## Al3InBAs5 (11-20) (space group R3m, rhombohedral), 3.9 Å thick film
DFT (LDA) results
valence band maximum below the vacuum level: 5.5 eV

## barium thioaluminate (1 0 0) (space group P4/nbm, tetragonal), 11.5 Å thick film
DFT-HSE06 results
valence band maximum below the vacuum level: 6.9 eV

## cubic AlNaCs2F6 (1 1 0), 6.1 Å thick film
BEEF-vdW results
valence band maximum below the vacuum level: 7.1 eV

## InGaSTe (space group P-3m1), sheet, 2 layers
r2SCAN+rVV10 results
valence band maximum below the vacuum level: 4.9 eV

## Ga2InBAs4 (0 1 0) (space group Cm, monoclinic), 5.9 Å thick film
HSE03 results
valence band maximum below the vacuum level: 5.3 eV

## strontium indium tin oxide (SrIn2SnO6) (space group R-3, rhombohedral), (11-20) facet, 11.1 Å thick film
DFT-HSE06 results
valence band maximum below the vacuum level: 7.4 eV

## ordered Cd0.6Zn0.4S0.4Se0.6 (11-20) (space group R3m, rhombohedral), 8.2 Å thick film
optPBE-vdW results
valence band maximum below the vacuum level: 6.0 eV

## AlGaNAs (1 1 0) (space group P2221, orthorhombic), 10.7 Å thick film
r2SCAN+rVV10 results
valence band maximum below the vacuum level: 5.0 eV

## Ga2BAs3 (space group I-4m2), (100) surface, 9.4 Å film
r2SCAN+D3(BJ) results
valence band maximum below the vacuum level: 4.7 eV

## Pb4SnTe5 (space group Immm), (100) surface, 9.1 Å film
DFT-r2SCAN results
valence band maximum below the vacuum level: 4.7 eV

## magnesium copper selenide (MgCu2Se2) (space group R-3m, rhombohedral), (11-20) facet, 15.7 Å thick film
DFT-HSE06 results
valence band maximum below the vacuum level: 5.5 eV

## ordered LiBa0.5Ca0.5P (11-20) (space group P-3m1, trigonal), 8.8 Å thick film
DFT-HSE06 results
valence band maximum below the vacuum level: 3.5 eV

## ordered Cs0.4Li0.6At (0 1 0) (space group C2/m, monoclinic), 4.8 Å thick film
HSEsol results
valence band maximum below the vacuum level: 6.5 eV

## As2SSe2 (space group R-3m, rhombohedral), sheet, thickness 1 layer
HSE06+D3 results
valence band maximum below the vacuum level: 5.6 eV

## PtSSe, sheet
DFT-PBEsol results
valence band maximum below the vacuum level: 5.9 eV

## Cs3Cl2Br (11-20) (space group P-3m1, trigonal), 12.4 Å thick film
DFT-PBEsol results
valence band maximum below the vacuum level: 5.3 eV

## FeGeOSe (space group Pca21), sheet, 2 layers
DFT-HSE06 results
remark: not the ground state; doubtful: the cells may differ in a second way, such as a distortion that only some of them made, so their differences needn't come from the stated change
valence band maximum below the vacuum level: 5.2 eV

## magnesium zinc sulfide (MgZn2S3) (space group Cmc21, orthorhombic), (1 0 0) facet, 17.4 Å thick film
DFT-PBEsol results
valence band maximum below the vacuum level: 6.5 eV

## Cu2InAlSe4 (space group I-42m), (100) surface, 5.7 Å film
HSE12 results
valence band maximum below the vacuum level: 5.7 eV

## CuC4N2H4Cl2, Cd-for-Cu substitution in a sheet, site fraction 1/4
r2SCAN+D3(BJ)-ATM results
valence band maximum below the vacuum level: 5.9 eV

## GaIn2NSb2 (11-20) (space group P3m1, trigonal), 6.2 Å thick film
r2SCAN+D3(BJ)+SOC results
valence band maximum below the vacuum level: 4.8 eV

## Ba2CaS3 (space group Immm), (100) surface, 8.6 Å film
N12-SX results
valence band maximum below the vacuum level: 4.4 eV

## Cd2HgSeTe2 (space group Cm), (010) surface, 4.5 Å film
N12-SX results
valence band maximum below the vacuum level: 5.6 eV

## IrSbTe (0 0 1) (space group P213, cubic), 12.8 Å thick film
SCAN results
valence band maximum below the vacuum level: 5.0 eV